Calculated properties

| Compound | Case | Functional | Remark | Standard deviation of the whole ESR pattern from In, Ga and H hyperfine splittings [mT] | Standard deviation of the whole ESR pattern from In, Ga and H hyperfine splittings (without the nucleus that adds most) [mT] | Participation ratio of the spin (as a share of a cell of about 170 atoms) |
|---|---|---|---|---|---|---|
| amorphous InGaZnO4 | interstitial H (charge 0; as H on metal; nearest metals Zn at 1.7 Å, Zn at 1.7 Å, Ga at 3.1 Å, Ga at 3.2 Å and Zn at 3.4 Å) | LAK on r2SCAN geometries | not checked against measurements; a learned potential made the glass; the structure isn't a minimum in HSE06; this form is never the stable one in HSE06 | 8.4 | 5.1 | 0.100 |